{"compound": "Cs2Ra2SnTe", "space_group": "P21/m", "system": "temperature: 600", "method": "self-consistent phonons (a learned potential corrected by r2SCAN, on DFT's structure as the potential relaxed it when warm)", "minimum static SCPH frequency in the supercell at 600 K with a machine-learned potential corrected to r2SCAN [1/cm]": 12, "static frequency of the softest cell-doubling mode at 600 K (SCPH, r2SCAN-corrected potential) [1/cm]": 12, "lowest static optical phonon frequency at Γ (SCPH, r²SCAN-corrected potential, 600 K) [1/cm]": 24, "lowest optical phonon frequency at q = 0 in the static limit, if the mode is polar, at 600 K from SCPH with a machine-learned potential corrected to r2SCAN [1/cm]": 24, "SCPH anharmonicity parameter σ at T = 600 K with an interatomic potential corrected to the r2SCAN level": 0.43, "vibrational free energy at 600 K from SCPH with an r2SCAN-corrected potential [meV per atom]": -324.9}